formula  space group  case  theory  electron affinity (EA) [eV]
monoclinic ZrSn₂S₆  C2/m, monoclinic  sheet, 1-layer slab  HSE06@PBE  5.30
Bi₄Sb₂Se₉  -  sheet  r²SCAN  4.85